Calculated properties

Q: What does HSE06 on r2SCAN geometries give for an O atom (bonded to 4 Zn; 2.75 Å from the defect) at an O vacancy with one H 2.7 Å away (charge -1; as H on metal; the missing O was bonded to 4 Zn; the metals nearest to the vacant site are Zn at 1.6 Å, Zn at 1.7 Å, Zn at 1.7 Å, Zn at 2.8 Å and Zn at 3.1 Å) in amorphous In-Zn mixed oxide with a molar In-to-Zn ratio of 1:5 (remark: such values missed their lab check; a learned potential made the glass; metals trap two of the electrons, and in HSE06 such forms are almost never as stable as charge +1; the sign means little, as η is near 1)?
A: The quadrupole coupling C_Q of ¹⁷O is 1.03 MHz.

Q: What does HSE06 ΔSCF give for an N atom (bonded to 3 Si at 1.78 to 1.80 Å; 2.8 Å from the defect's centre; 1.0 Å into the 4H-SiC from the interface at the C face (000-1) of 4H-SiC) at interstitial H (charge -1; 0.5 Å into the amorphous SiO2 from the interface at the C face (000-1) of 4H-SiC) in a stack of nitrided 4H-SiC/SiO<sub>2</sub> stack with (0001) and (000-1) interfaces (remark: atoms' shifts narrowly missed their lab check; one small model of the interface; its carriers may lie in a trap of the stack's own; the H stays a proton, with its electrons on the stack's own atoms)?
A: The core-level N 1s binding energy (from the valence band maximum of 4H-SiC, calibrated to one measured line) is 395.67 eV.

Q: What does HSE06//r2SCAN+rVV10 give for the removal of one surface atom as InCl3(g) on HCl-treated amorphous InGaZnO<sub>4</sub> (bare before treatment, 6.0 HCl/nm² adsorbed) (1.16 nm² supercell) (remark: not checked against measurements; a rebuilt layer, which a real surface needn't reach; an upper bound; one patch of a glass that a learned potential made)?
A: The removal energy (at the easiest site found, with any ligands taken from the surface) is 3.51 eV.

Q: What does transition-state theory on HSE06-D3(BJ)//r2SCAN+rVV10 give for the reaction N-H* + Mn(EtCp)2 → N-Mn(EtCp)* + EtCpH (first ligand exchange) on NH<sub>2</sub>/NH-terminated β-Si<sub>3</sub>N<sub>4</sub>(0001) (6.0 NH<sub>2</sub> nm⁻², 6.0 NH nm⁻²) (1.50 nm² supercell) (remark: r2SCAN+rVV10 missed its lab check on barriers; a higher saddle may lie on the way; a spin crossing wasn't calculated)?
A: The log10 of the rate constant of crossing the barrier in s⁻¹ (from the adsorbed state, 100 °C) is 4.2, the log10 of the rate constant of crossing the barrier in s⁻¹ (from the adsorbed state, 200 °C) is 6.2, the log10 of the rate constant of crossing the barrier in s⁻¹ (from the adsorbed state, 300 °C) is 7.5 and the log10 of the rate constant of crossing the barrier in s⁻¹ (from the adsorbed state, 400 °C) is 8.4.

Q: What does r2SCAN with a full core hole give for an O atom (of a hydroxyl; neighbours Zn at 2.02 Å (which has 4 O), In at 2.12 Å (5 O); H at 0.978 Å; 0.98 Å from the defect) at interstitial H (charge +1; as a hydroxyl; nearest metals Zn at 2.4 Å, In at 2.4 Å, Zn at 2.6 Å, Ga at 2.7 Å and Zn at 2.9 Å) in a-InGaZnO (In:Ga:Zn = 2:2:1) (remark: such values missed their lab check; a learned potential made the glass)?
A: The shift of the onset of the O K-edge absorption (relative to the same atom without the defect) is 2.06 eV and the shift of the centroid of the O K-edge absorption (relative to the same atom without the defect) is 0.80 eV.

Q: What does PBEsol ΔSCF on r2SCAN+rVV10 geometries give for a surface Mg atom (bonded to 5 O, and to F of the adsorbate; 0.1 Å above the adsorbate-free surface's top heavy atom; one of 4 alike) beside intact adsorbed MoF6 on bare MgO(100) (coverage 0.71 per nm²) (remark: its lab check passed, but had no case like this; its calibration, in a metal, may not carry over; a bond of the surface opens)?
A: The core-level Mg 2p3/2 binding energy (from the vacuum level of the adsorbate-free surface, calibrated to one measured line) is 53.74 eV.

Task: estimate the r²SCAN result for an O atom (bonded to 4 In; 2.77 Å from the defect) at interstitial H (charge +1; as a hydroxyl; nearest metals In at 2.5 Å, In at 2.6 Å, In at 2.6 Å, In at 3.0 Å and In at 3.4 Å) in In<sub>2</sub>O<sub>3</sub> in the amorphous state (remark: not checked against measurements; a learned potential made the glass; without the cell's charged background, about 0.2 eV higher per unit of positive charge; with the core hole its sign may differ).
Answer: initial-state O 1s binding-energy shift (relative to its element's mean in the defect-free film) -0.01 eV and initial-state O 1s binding-energy shift (relative to the same atom without the defect) 0.04 eV

Q: What does HSE06-D3(BJ)//r2SCAN+rVV10 give for the reaction ZrCp(NMe2)3 → Zr(C5H5)(NMe2)2* + NMe2* (dissociative adsorption) on bare monoclinic HfO2(-111) (1.31 nm² cell) (remark: r2SCAN+rVV10 missed its lab check on barriers)?
A: The transition-state energy (relative to the separated reactants) is -2.25 eV and the reverse barrier is 1.43 eV.